First-principles data

PET-OMat-S (machine-learned potential) predicts that Ba₃Ti₂S₇ (barium titanium sulfide) (I4/mmm, #139) (remark: without LO-TO splitting) has a maximum zone-center phonon frequency (no LO-TO splitting) of 315 cm⁻¹.
Stillinger-Weber (force field) gives Hg₂ZnSSe₂ (Imm2, #44) (remark: without LO-TO splitting) a maximum zone-center phonon frequency (no LO-TO splitting) of 419 cm⁻¹.
DFT-PBEsol predicts that TaN (P-62m) (at 6 GPa) (remark: without LO-TO splitting) has a maximum zone-center phonon frequency (no LO-TO splitting) of 726 cm⁻¹.
hybrid DFT (HSE06) predicts that CsKSe (cesium potassium selenide) (P4₂/mmc, #131) (remark: without LO-TO splitting) has a maximum zone-center phonon frequency (no LO-TO splitting) of 116 cm⁻¹.
PET-OMAD-S (machine-learned potential) predicts that AgCu₅ intermetallic (P4/mmm, #123) (uniaxial strain ∥ [110]: -1.5%) (remark: without LO-TO splitting) has a maximum zone-center phonon frequency (no LO-TO splitting) of 247 cm⁻¹.
DFT (r2SCAN) predicts that Al₄Sb₃As (R3̄m, #166) (remark: without LO-TO splitting) has a maximum zone-center phonon frequency (no LO-TO splitting) of 282 cm⁻¹.
DFT (r2SCAN) predicts that CaCu₂SiTe₄ (I4̄2m, #121) (remark: without LO-TO splitting) has a maximum zone-center phonon frequency (no LO-TO splitting) of 353 cm⁻¹.
hybrid DFT (HSE06) predicts that TiCu₃ intermetallic (Pm3̄m, #221) (same cell size and shape as TiPd₃) (remark: doubtful; without LO-TO splitting) has a maximum zone-center phonon frequency (no LO-TO splitting) of 207 cm⁻¹.
hybrid DFT (HSE06) gives SrLaS₂F (P4/nmm, #129) (remark: without LO-TO splitting) a maximum zone-center phonon frequency (no LO-TO splitting) of 378 cm⁻¹.
DFT (r2SCAN) gives CsAlSe₂ (cesium aluminum selenide) (Ama2, #40) (remark: without LO-TO splitting) a maximum zone-center phonon frequency (no LO-TO splitting) of 444 cm⁻¹.
DFT-PBEsol gives magnesium telluride (Pmmn, #59) (remark: without LO-TO splitting) a maximum zone-center phonon frequency (no LO-TO splitting) of 290 cm⁻¹.
DFT (r2SCAN) predicts that Mg₅SSe₄ (I4/mmm, #139) (remark: without LO-TO splitting) has a maximum zone-center phonon frequency (no LO-TO splitting) of 326 cm⁻¹.
DFT (r2SCAN) gives AuIn3Sb2Te2 (P-4m2) (on the lattice of AgIn3Sb2Te2) (remark: without LO-TO splitting) a maximum zone-center phonon frequency (no LO-TO splitting) of 178 cm⁻¹.
PET-OMat-S (machine-learned potential) gives Y₂BiO₂ (yttrium bismuth oxide) (I4/mmm, #139) (uniaxial strain ∥ [100]: +1.5%) (remark: without LO-TO splitting) a maximum zone-center phonon frequency (no LO-TO splitting) of 516 cm⁻¹.
DFT-PBEsol predicts that ZrZnNi4 (F-43m) (at 2.5 GPa) (remark: without LO-TO splitting) has a maximum zone-center phonon frequency (no LO-TO splitting) of 405 cm⁻¹.
MACE-MPA-0 (machine-learned potential) gives RbLaO₂ (rubidium lanthanum oxide) (P6₃/mmc, #194) (remark: without LO-TO splitting) a maximum zone-center phonon frequency (no LO-TO splitting) of 464 cm⁻¹.
DFT-PBEsol predicts that Ba₂InO₃F (P4/nmm, #129) (+2% biaxial strain parallel to (001)) (remark: without LO-TO splitting) has a maximum zone-center phonon frequency (no LO-TO splitting) of 567 cm⁻¹.
r2SCAN+rVV10 gives germanium telluride (P3m1, #156) (remark: without LO-TO splitting) a maximum zone-center phonon frequency (no LO-TO splitting) of 215 cm⁻¹. As measured, GeTe (rhombohedral, R3m) has a highest zone-centre phonon of 140 cm⁻¹ (A1 mode, Raman).
hybrid DFT (HSE06) predicts that Ge₃Si (Pmma, #51) (remark: without LO-TO splitting) has a maximum zone-center phonon frequency (no LO-TO splitting) of 409 cm⁻¹.
SevenNet-0 (machine-learned potential) predicts that TaPdNi2Ge2 (P4mm) (remark: without LO-TO splitting) has a maximum zone-center phonon frequency (no LO-TO splitting) of 266 cm⁻¹.
r2SCAN+D4 gives Rb₂LaBiS₄ (rubidium lanthanum bismuth sulfide) (P2/m, #10) (remark: without LO-TO splitting) a maximum zone-center phonon frequency (no LO-TO splitting) of 260 cm⁻¹.
MACE-MPA-0 (machine-learned potential) predicts that Eu3Mg2Cu2P4 (P-3m1) (remark: without LO-TO splitting) has a maximum zone-center phonon frequency (no LO-TO splitting) of 337 cm⁻¹.
DFT-PBEsol gives Ga₄As₃Sb (R3m, #160) (remark: without LO-TO splitting) a maximum zone-center phonon frequency (no LO-TO splitting) of 259 cm⁻¹.
DFT (r2SCAN) gives WPt₂Ni intermetallic (I4/mmm, #139) (same cell size and shape as WRu₂Ni) (remark: without LO-TO splitting) a maximum zone-center phonon frequency (no LO-TO splitting) of 248 cm⁻¹.